Computed values

We ran GGA-PBEsol on La2MgO6Ti (space group P4/mmm, tetragonal) and found that its ΔEf is -3.29 eV/atom.
We ran PBE+U on Mn2O9Sr3W (space group P6_3mc, hexagonal) and found that its ΔEf is -2.65 eV/atom.
We ran PW91 on CGeSiZr (space group R3m, rhombohedral) and found that its ΔEf is -0.03 eV/atom.
We ran r²SCAN on GeSb2Se2Te2 (space group Imm2) and found that its ΔEf is -0.07 eV/atom.
We ran GGA-PBE on Ge3Sb5 (space group P4mm) and found that its ΔEf is 0.15 eV/atom.
We ran LDA on AgP2VSe6 (space group C2) (remark: doubtful: it includes the strain energy of another functional's geometry) and found that its ΔEf is -0.20 eV/atom.
We ran GGA-PBEsol on BiBPAs (space group R3m) and found that its ΔEf is 0.32 eV/atom.
When GeRu3 (space group Pm-3m, cubic) is calculated with GGA-PBEsol, the ΔEf is 0.21 eV/atom.
When GeNi4Si3 (space group R3, rhombohedral) is calculated with GGA-PBEsol, the ΔEf is -0.42 eV/atom.
We ran GGA-PBEsol on double perovskite Ba2ScNbO6 (space group Fm-3m) and found that its ΔEf is -3.27 eV/atom.
When MnAs2O6 (space group P-31m) is calculated with MS2 (remark: doubtful: it includes the strain energy of another functional's geometry), the ΔEf is -1.51 eV/atom.
When HfMoN2 (space group P-3m1) is calculated with GGA-PBEsol, the ΔEf is -1.14 eV/atom.
We ran SevenNet-0 (machine-learned potential) on LiO2Ti (space group R3m, rhombohedral) and found that its ΔEf is -2.60 eV/atom.
We ran r²SCAN on Ta2Si3C2Ge3 (space group R3m) and found that its ΔEf is 0.35 eV/atom.
When K3NbS9Ta2 (space group P4/mmm, tetragonal) is calculated with r2SCAN+D3(BJ)-ATM, the ΔEf is -1.25 eV/atom.
When GeInSb3SnTe8 (space group Pm, monoclinic) is calculated with r²SCAN, the ΔEf is -0.06 eV/atom.
When AsPPbSn (space group R3m, rhombohedral) is calculated with PBE+D3(BJ), the ΔEf is 0.09 eV/atom.
We ran GGA-PBEsol on Mg2O4Ru (space group Cmce, orthorhombic) and found that its ΔEf is -1.77 eV/atom.
We ran rSCAN on Pb2HfTiO6 (space group R3m) and found that its ΔEf is -2.74 eV/atom.
We ran GGA-PBEsol on BaBiIn (space group I4_1md, tetragonal) and found that its ΔEf is -0.56 eV/atom.
We ran LDA on CN2Zr3 (space group C2/m, monoclinic) (ordered C2/m structure with 56% unlike-atom pairs) (remark: doubtful: it includes the strain energy of another functional's geometry) and found that its ΔEf is -1.80 eV/atom.
When CoPd (space group P-6m2, hexagonal) is calculated with GGA-PBEsol (remark: doubtful: it includes the strain energy of another functional's geometry), the ΔEf is 0.13 eV/atom.
When AlTl (space group Cmmm, orthorhombic) is calculated with GGA-PBE (remark: doubtful: it includes the strain energy of another functional's geometry), the ΔEf is 0.31 eV/atom.
When Co2Nd3Si3 (space group Cmcm, orthorhombic) is calculated with GGA-PBE, the ΔEf is -0.61 eV/atom.